Computed values

compound; symmetry; case; theory; remark; result
rhombohedral CuK5Sb2; R-3m; Pb(Cu) center, ε_biaxial = +1.2%, strain plane (0001) in the ordered-cell basis, Pb doping level 25%; DFT (PBEsol); -; "net spin moment of the cell 1 μB; largest spin moment on one atom 0.142 μB"
marcasite-type nickel diantimonide (001); -; thickness t = 9.7 Å; r2SCAN+rVV10; -; work function 4.76 eV
orthorhombic PtPd2Fe; Fmmm; -; DFT-LDA; doubtful: it includes the strain energy of another functional's geometry; energy of mixing from FePd3 and FePt3 in the Pmmm structure -28.75 meV/atom
trigonal MoWSTe3; P3m1; neutral V(W) center, pure-element reservoirs, 24-atom supercell; rev-vdW-DF2; -; defect formation energy 3.02 eV